DFT results

When the reaction [C6H5N]H* + SiH(NMe2)3 → [C6H5N]SiH(NMe2)2* + HNMe2 (SiH(NMe2)3 = tris(dimethylamino)silane) at a full inhibitor layer of aniline (bound by aniline → C6H6N* + ½ H2; 2.7 per nm²) on clean tungsten (110) surface (1.48 nm² supercell, gas pressure 10 Pa) is calculated with transition-state theory on r2SCAN+rVV10 (remark: not checked against measurements; with estimated vibrations), the log10 of the attempt frequency for reaction from the adsorbed state in s⁻¹ at 250 °C is 10.3 and the common logarithm of the forward reaction rate coefficient (per second, from the adsorbed state) at 250 °C is -9.0.